Simulation summary

Formula & System & Theory & Remark & Result \\
\hline
the gas-phase silylation Cu(iPr-amd) + SiHCl3 → Cu(SiCl3) + HiPr-amd & HiPr-amd: N,N'-diisopropylacetamidine, iPr-amd: N,N'-diisopropylacetamidinate & ωB97X-D3(BJ) & - & entropy of reaction at 298 K and 1 bar 17.5 J/(mol K); ΣZPE(products) − ΣZPE(reactants) 9.1 kJ mol⁻¹ \\
bimolecular gas-phase exchange RhH(CO)4 + Zn(C2H5)2 → Rh(C2H5)(CO)4 + ZnH(C2H5) & - & ωB97X-D3(BJ) & - & entropy of reaction at 298 K and 1 bar -11.9 J/(mol K); ΣZPE(products) − ΣZPE(reactants) -0.3 kJ mol⁻¹ \\
bimolecular gas-phase exchange TaH2(CH3O)3 + AlH3 → TaH3(CH3O)2 + AlH2(CH3O) & - & ωB97X-D3(BJ) & - & entropy of reaction at 298 K and 1 bar 28.5 J/(mol K); ΣZPE(products) − ΣZPE(reactants) 2.8 kJ mol⁻¹ \\
the gas-phase protolysis AlH(CH3)2 + HBr → AlH(CH3)Br + CH4 & - & ωB97X-D3(BJ) & - & entropy of reaction at 298 K and 1 bar -9.1 J/(mol K); ΣZPE(products) − ΣZPE(reactants) 12.8 kJ mol⁻¹ \\
gas-phase ligand exchange SiH2I2 + Al(N(CH3)2)3 → SiH2IN(CH3)2 + Al(N(CH3)2)2I & - & ωB97X-D3(BJ) & - & entropy of reaction at 298 K and 1 bar 18.2 J/(mol K); ΣZPE(products) − ΣZPE(reactants) 3.2 kJ mol⁻¹ \\
protonolysis reaction IrF6(g) + HI(g) → IrF5I(g) + HF(g) & - & ωB97X-D3(BJ) & - & entropy of reaction at 298 K and 1 bar 20.9 J/(mol K) \\
the gas-phase protolysis TiH3Cl + H2 → TiH4 + HCl & - & ωB97X-D3(BJ) & - & entropy of reaction at 298 K and 1 bar 8.8 J/(mol K); ΣZPE(products) − ΣZPE(reactants) 1.0 kJ mol⁻¹ \\
gas-phase reaction CoCp(CO) + Si(OOH)(OSiH3)3 → CoH(OOSi(OSiH3)3)Cp(CO) & second reactant: a molecular model of a hydroperoxide; surface modeled: silica & ωB97X-D3(BJ) & - & entropy of reaction at 298 K and 1 bar -235.4 J/(mol K); ΣZPE(products) − ΣZPE(reactants) 2.6 kJ mol⁻¹ \\
protonolysis reaction InH2(CH3)(g) + H2(g) → InH3(g) + CH4(g) & - & ωB97X-D3(BJ) & - & entropy of reaction at 298 K and 1 bar -7.9 J/(mol K); ΣZPE(products) − ΣZPE(reactants) 12.7 kJ mol⁻¹ \\
reaction Ga(CH3)3(g) + Si2Cl6(g) → Ga(SiCl3)(CH3)2(g) + SiCl3CH3(g) & - & ωB97X-D3(BJ) & - & entropy of reaction at 298 K and 1 bar 21.0 J/(mol K); ΣZPE(products) − ΣZPE(reactants) 3.4 kJ mol⁻¹ \\
gas-phase abstraction Mo(PhEt)2 + CH3 → Mo(cyclo[C(CHCH3)CHCHCHCHCH])(PhEt) + CH4 & PhEt: ethylbenzene & ωB97X-D3(BJ) & - & entropy of reaction at 298 K and 1 bar 8.7 J/(mol K); ΣZPE(products) − ΣZPE(reactants) 3.2 kJ mol⁻¹ \\
gas-phase protolysis SiH(N(CH3)2)3 + HBr → SiHBr(N(CH3)2)2 + HN(CH3)2 & - & ωB97X-D3(BJ) & - & entropy of reaction at 298 K and 1 bar 37.4 J/(mol K); ΣZPE(products) − ΣZPE(reactants) 14.2 kJ mol⁻¹ \\
the gas-phase abstraction SiHCl3 + GeH3 → SiHCl2 + GeH3Cl & - & ωB97X-D3(BJ) & - & entropy of reaction at 298 K and 1 bar 16.6 J/(mol K); ΣZPE(products) − ΣZPE(reactants) 3.7 kJ mol⁻¹ \\
the gas-phase ligand exchange Pt(CH3)2(cod) + SiH(CH3)3 → PtH(CH3)(cod) + Si(CH3)4 & cod: 1,5-cyclooctadiene & ωB97X-D3(BJ) & - & entropy of reaction at 298 K and 1 bar -1.9 J/(mol K); ΣZPE(products) − ΣZPE(reactants) -0.8 kJ mol⁻¹ \\
the gas-phase protolysis WBr4F + HF → WBr3F2 + HBr & - & ωB97X-D3(BJ) & - & entropy of reaction at 298 K and 1 bar 5.3 J/(mol K); ΣZPE(products) − ΣZPE(reactants) -4.4 kJ mol⁻¹ \\
reaction RuF5(g) + SiH2Cl2(g) → Ru(SiHCl2)F4(g) + HF(g) & - & ωB97X-D3(BJ) & a species has a lower, rearranged form & entropy of reaction at 298 K and 1 bar -7.5 J/(mol K); ΣZPE(products) − ΣZPE(reactants) -2.1 kJ mol⁻¹ \\
gas-phase protolysis SiH(N(CH3)2)3 + PH3 → CH3N(CH3)Si(N(CH3)2)(PH2)N(CH3)CH3 + H2 & - & ωB97X-D3(BJ) & - & entropy of reaction at 298 K and 1 bar -30.0 J/(mol K); ΣZPE(products) − ΣZPE(reactants) -10.3 kJ mol⁻¹ \\